First-principles data

Compound & Space group & Case & Method & Remark & Result & measured \\
\hline
arsenopyrite-type AsFeSe(010) slab & - & 14.5 Å film & HSE06 & - & calculated direct gap E_g,dir 1.042 eV & bulk AsFeSe (arsenopyrite type, P21/c): band gap = 0.6 eV (ceramic, thermal gap, from data at 600-900 K, resistivity versus temperature) \\
In3Pt2Sr(110) slab & Cmcm & 20.2 Å film & PET-MAD-S 1.6 (machine-learned potential) & - & surface energy 0.89 J/m2 & - \\
As4B2GaIn(010) slab & P1 & 5.5 Å film & HSE06 & - & CBM depth below vacuum 4.99 eV & - \\
LiInP2O7 & P21 & neutral Li interstitial, 44-atom cell & PBEsol & - & total magnetic moment per cell 1 Bohr magnetons; maximum atom-resolved spin moment 0.239 Bohr magnetons & - \\
AlGa4InP6 & C2 & - & HSE06 & - & calculated largest energy gap near the Fermi level 2.282 eV; calculated electronic gap between occupied and empty levels 2.282 eV & - \\
Al2Co & P4/mmm & neutral N in an interstitial position (N_i), 24-atom cell & SCAN+rVV10 & - & electronic density of states near the Fermi level (within about 0.4 eV) 0.341 states/eV per atom & - \\
MoN3W2 & P1 & neutral vacant Mo site (Va_Mo), 36-atom cell & PBEsol & - & electronic density of states near the Fermi level (within about 0.4 eV) 0.443 states/eV per atom & - \\
Fe3NiTa2 & R-3m & substitutional W on the Ta site (W_Ta), 1 in 8 & r2SCAN & - & electronic density of states near the Fermi level (within about 0.4 eV) 0.897 states/eV per atom; DOS spin polarization near E_F -4.64 %; total magnetic moment per cell 14.52 Bohr magnetons; maximum atom-resolved spin moment 1.772 Bohr magnetons & - \\
Mo6Nb(0001) slab & R-3m & 19.1 Å film & TASK & - & work function 3.55 eV & - \\
Rh3V(0001) slab & P63/mmc & 12.8 Å film & r2SCAN+rVV10 & - & work function 5.15 eV & - \\
Cl4Cs3K & Cmmm & neutral vacant K site (Va_K), 32-atom cell & PBEsol & - & total magnetic moment per cell 0.951 Bohr magnetons; maximum atom-resolved spin moment 0.103 Bohr magnetons & - \\
BiCl4SeTe & P-1 & - & HSE06+D3 & - & mixing energy relative to BiTe2Cl4 and BiSe2Cl4 in the P-1 structure -22.49 meV per atom & - \\
V4FeGe3 & I4/mcm & (101) surface, 8.5 Å film & r2SCAN & doubtful & electronic density of states near the Fermi level (within about 0.2 eV) 0.561 states/eV per atom; DOS spin polarization near E_F -6.89 %; maximum atom-resolved spin moment 2.936 Bohr magnetons & - \\
TiMoCoAl & F-43m & Mn substituting for Mo, 1 in 8 & r2SCAN & - & electronic density of states near the Fermi level (within about 0.4 eV) 0.548 states/eV per atom; DOS spin polarization near E_F 16.75 %; total magnetic moment per cell 32.58 Bohr magnetons; maximum atom-resolved spin moment 3.653 Bohr magnetons & - \\
Co4Ge4Sn2Y & I-42m & - & PET-OMat-S (machine-learned potential) & - & G_VRH 58.57 GPa; Hill-averaged Young's modulus 150.8 GPa; elastic constant C11 223.1 GPa; elastic constant C12 46.98 GPa; elastic constant C13 77.34 GPa; elastic constant C33 215.6 GPa & - \\
Co4GeHf2Si3 & Amm2 & - & RPA@r2SCAN & - & mixing energy relative to Co2HfSi2 and Co2HfGe2 in the I4/mmm structure 2.458 meV per atom & - \\
Mg3N2 & Ia-3 & Cr substituting for Mg, 1 in 24 & MS2 & doubtful & calculated largest energy gap near the Fermi level 0.723 eV & undoped Mg3N2 (anti-bixbyite, Ia-3): band gap = 2.8 eV \\
Hf3N8TaZr3 & R-3m & neutral vacant Zr site (Va_Zr), 30-atom cell & r2SCAN+SOC & - & electronic density of states near the Fermi level (within about 0.4 eV) 0.196 states/eV per atom & - \\
Cu3InO2 & Pccm & neutral Cu on the In site (Cu_In), 24-atom cell, from the pure elements & vdW-DF & doubtful: it includes the strain energy of another functional's geometry & formation energy -0.05 eV & - \\
CrPt5 & Cmmm & (010) surface, 17.5 Å film & PBEsol+DMFT & - & largest long-lived d-shell local moment in the paramagnetic state 3.342 Bohr magnetons; instantaneous d-shell moment (maximum over sites) 3.622 Bohr magnetons & - \\
ThAu2In & Fm-3m & (110) surface, 12.5 Å film & r2SCAN+SOC & - & electronic density of states near the Fermi level (within about 0.2 eV) 0.548 states/eV per atom & - \\
CaO4Y2 & Fd-3m & - & AM05 & - & volume 15.6 Å^3/atom & - \\
Cd2SeTe & P4/nmm & - & PBEsol+D3(BJ) & - & electronic density of states near the Fermi level (within about 0.2 eV) 0.368 states/eV per atom & - \\
In2TiO5 & Cmcm & neutral Ti vacancy, 32-atom cell & TM & - & total magnetic moment per cell 1.999 Bohr magnetons; maximum atom-resolved spin moment 0.743 Bohr magnetons & - \\
Al2Ni3Sr & P6/mmm & substitutional Ge on the Al site (Ge_Al), 1 in 12 & r2SCAN & - & energy of substitution -0.09 eV & - \\
AlC3Nb4 MAX phase & - & substitutional Si on the C site (Si_C) (site 1 of 2), 16.7% Si & r2SCAN & - & a 3.148 angstrom; c lattice constant 25.49 angstrom; doped-site bond distance d_avg, averaged over the 6 nearest neighbours 2.725 angstrom; ΔV/V (per-atom volumes) 5.416 % & - \\
Pd2TiZn3 & P4mm & - & HSE06 & - & electronic density of states near the Fermi level (within about 0.4 eV) 0.349 states/eV per atom; DOS spin polarization near E_F 13.11 %; maximum atom-resolved spin moment 0.791 Bohr magnetons & - \\
orthorhombic GeS & Pnma & sheet, 2 layers & LDA & - & cleavage energy 0.55 J/m2 & - \\
GaLa6Sb2 & - & film, in (10-10) orientation,, about 15 Å thick (on the ordered crystal's own axes) & r2SCAN & - & electronic density of states near the Fermi level (within about 0.2 eV) 1.285 states/eV per atom & - \\
γ-CsI3Pb(001) slab & Pnma & 8.8 Å film & r2SCAN & - & calculated direct gap E_g,dir 3.128 eV & - \\
Mg5P4Sr & P-3m1 & - & LDA & doubtful: it includes the strain energy of another functional's geometry & formation energy from the elements -0.84 eV/atom & - \\
AlBa2Sn3Zn4 & C222 & substitutional Ni on the Zn site (Ni_Zn) (site 2 of 3), 1 in 12 & SOGGA & - & electronic density of states near the Fermi level (within about 0.4 eV) 0.366 states/eV per atom & - \\